Simulation summary

## Mn-doped 3C-SiC (F-43m) with 3.12% of the Si sites substituted (1.5×10²¹ cm⁻³), neutral dopants in a periodic supercell, undoped r2SCAN lattice parameters, without SOC
DFT-r2SCAN results
remark: not checked against measurements; the conduction band edge is ill-defined
shift ΔE of the lowest CBM-derived majority-spin level upon doping: -0.371 eV
spectral weight of the lowest sublevel of the split conduction band edge (majority spin): 36 %
energy shift upon doping of the second-lowest majority-spin level of the split conduction band minimum: 0.422 eV
spectral weight of the second-lowest level into which the conduction band edge splits, majority spin: 59 %